(0001) plane of graphite, one impact of a neutral 14 eV Ar atom, 45° off-normal incidence, aimed along a line 1.90 Å from one top-layer C atom and 0.92 Å from another, substrate temperature 0 K, depths relative to the highest substrate atom, negative above it by r²SCAN molecular dynamics (remark: one trajectory, not a mean) -> kinetic energy of the slab (at 58.6 fs) 3.23 eV, kinetic energy of the slab (at 70.8 fs) 3.80 eV, kinetic energy of the slab (at 82.8 fs) 3.36 eV, kinetic energy of the slab (at 94.8 fs) 3.80 eV, kinetic energy of the slab (at 106.8 fs) 3.15 eV, kinetic energy of the slab (at 147.7 fs) 3.32 eV
rutile SnO2, W replacing Sn, lowest-energy structure taken separately for each charge by DD-r²SCAN (remark: the supercell may bias an open shell's anisotropy; not checked against measurements) -> slope of the formation energy with tensile biaxial strain in the (001) plane (charge +1, Fermi level at the valence band top) 100 meV/%, slope of the formation energy with tensile strain under uniaxial stress along [100] (charge +1, Fermi level at the valence band top) 20 meV/%
substitutional Si_(1−x)Sn_x (Fd-3m, x = 3.12%, [Sn] = 1.5×10²¹ cm⁻³), neutral dopants in a periodic supercell, undoped r2SCAN lattice parameters, without SOC by HSE06 on r²SCAN geometries (remark: not checked against measurements) -> dopant scattering potential for electrons (rms matrix element times cell volume, between states 1.15 Å⁻¹ apart and 0.13 eV from the band edge) 15 eV Å³
second intermediate in the aqueous cleavage of the Si-Si bond of Si(OH)3-SiH2OH (a cluster model of silicon) by OH⁻, 3 further explicit waters, etchant at 1 mol/L, associative path; at this point: with the bond broken and a new group on the center by B3LYP-D4/C-PCM -> Si-Si distance (bond to the leaving group) 4.557 Å
the reaction Ru(hfac)2(CO)* → Ru(hfac)2* + CO* on Ru(0001), hfac: hexafluoroacetylacetonate by RPBE//rev-vdW-DF2 (remark: a much lower path may exist) -> activation barrier from the adsorbed reactant 0.08 eV
CH2C(O)CHC(CH)O/Rh(211) adsorption system by rev-vdW-DF2 -> net Bader charge on the adsorbate -0.89 e, work function change on adsorption (one adsorbate per 1.07 nm²) -0.09 eV, highest harmonic wavenumber of the adsorbate 3103 cm-1
amorphous Al2O3, reaction Al-O + H2S → Al-SH + H-O of one molecule with one Al-O bond, at one 1.77 Å bond picked for a low transition state, with the attacked Al bonded to 4 O, and the leaving O to 3 Al at angles of 91° and 138° to the bond, with the molecule beside it, before it reacts by r²SCAN+rVV10 (remark: a learned potential made the glass) -> Bader charge of the attacked Al 2.49 e, Bader charge of the leaving O -1.66 e, Bader charge of the molecule's S -0.08 e, Bader charge of the transferred H 0.02 e
Si(100)-(2×1), with one H on each dimer atom, bis(cyclopentadienyl)dimethylhafnium adsorbed, 1.18 nm² cell, gas at 10 Pa by transition-state theory on rev-vdW-DF2//r²SCAN+rVV10 (remark: not checked against measurements) -> log10 of the equilibrium fractional coverage by the intact molecule, ignoring reactions (250 °C) -9.4
Ir self-diffusion along the coincidence interface of Ir(111) with TiN(001), periodic interface cell with 16:11 surface cells, 4.3° between the lattices, TiN strain 3.6% × 0.3% by PBEsol (remark: the same calculation in r2SCAN missed its lab check; an idealized interface) -> migration barrier of the Ir vacancy (along [-101]) 1.37 eV, migration barrier of the Ir vacancy (along [1-21]) 1.37 eV, migration barrier of the Ir self-interstitial (along [-101]) 1.57 eV, migration barrier of the Ir self-interstitial (along [1-21]) 1.57 eV
Ge(100)-(2×1) bearing one H and one OH per dimer, with the OH groups lined up along one side of the row, etch step (*Ge)2(*GeH)Ge(OH) + HF(g) + H2O(g) → (*Ge)2(*GeH)GeF + H2O(g) + H2O(g) (HF replacing OH, with H2O as the proton's relay), at a site where one Ge atom starts bonded to O at 1.80, Ge at 2.44, Ge at 2.45, Ge at 2.51 Å, 1.28 nm² cell by r²SCAN+rVV10 -> zero-point correction to the activation barrier (from the adsorbed state) -0.03 eV, zero-point correction to the transition-state energy (relative to the separated reactants) 0.17 eV, zero-point correction to the co-adsorption energy of both molecules before reaction 0.20 eV, zero-point correction to the reaction energy (from the separated reactants to the separated products) 0.02 eV
TiN(001)/monoclinic HfO2(010)/TiN(001) capacitor, added O atom (bonded to 5 Ti at 2.12 to 2.22 Å; in the electrode's outer plane) at O on N's site (in the electrode's outer plane) in a stack by r²SCAN ΔSCF (remark: atoms' shifts narrowly missed their lab check; one small model of the interface; the stack has a lower, rebuilt form; the oxide's binding energies are probably too high) -> core-level O 1s binding energy (from the Fermi level, calibrated to one measured line) 530.85 eV
a free-standing (011) film of 8 cation layers cut from polar orthorhombic (Pca21) HfO2, polar axis c, with 1 HF taken up on each face per 37 Å² cell by r²SCAN+rVV10 (remark: not checked against measurements; it may have no barrier to the lower form; sensitive to the arrangement of H; only metastable; the k-mesh can miss a band edge) -> electron affinity (from the bulk band edge, polarization's positive face) 1.99 eV, electron affinity (from the bulk band edge, polarization's negative face) 4.25 eV
amorphous In-Ga-Zn oxide (In:Ga:Zn = 1:1:2), In atom (bonded to 6 O; 3.95 Å from the defect) at an O vacancy (charge +2; the missing O was bonded to 3 In and 1 Zn; nearest metals In at 2.1 Å, In at 2.2 Å, Zn at 2.4 Å, In at 2.8 Å and Zn at 3.5 Å) by r2SCAN (remark: not checked against measurements; a learned potential made the glass; includes a lasting rearrangement of the glass; without the cell's charged background, about 0.2 eV higher per unit of positive charge; with the core hole its sign may differ) -> initial-state In 1s binding-energy shift (relative to its element's mean in the defect-free film) -0.36 eV, initial-state In 1s binding-energy shift (relative to the same atom without the defect) -0.18 eV
cubic (zinc blende) GaN with 6.25 cation% substitutional Zn and compensating N vacancies (2.08% of N sites), cell and ions relaxed to zero stress, single Ga45Zn3N47 SQS cell by r2SCAN (remark: not checked against measurements) -> energy relative to the wurtzite phase 1.9 meV per formula unit
InP (space group F-43m, #216), tin on an indium site at a coherent twin boundary (CTB) on (111), rotation-type twin, net charge +1, vs. the equivalent bulk site on whichever side of the polar fault is lower in energy by HSE06 on r²SCAN geometries (VASP) (remark: not checked against measurements; uncertain by about 0.005 eV from the potential step across the fault) -> site energy (1.3 Å from the fault's middle towards the anion face, in hexagonal stacking) 0.017 eV, site energy (2.1 Å from the fault's middle towards the cation face, in cubic stacking) -0.002 eV
amorphous oxide with a metal composition of In:Ga:Zn = 2:2:1, O atom (bonded to 4 In; 3.26 Å from the defect) at interstitial H (charge -1; as H on metal; nearest metals In at 1.9 Å, In at 2.0 Å, Ga at 2.6 Å, Ga at 3.1 Å and In at 3.1 Å) by r2SCAN (remark: not checked against measurements; a learned potential made the glass; usually not the lowest form at this charge; without the cell's charged background, about 0.2 eV higher per unit of positive charge; with the core hole its sign may differ) -> initial-state O 1s binding-energy shift (relative to its element's mean in the defect-free film) -0.01 eV, initial-state O 1s binding-energy shift (relative to the same atom without the defect) 0.04 eV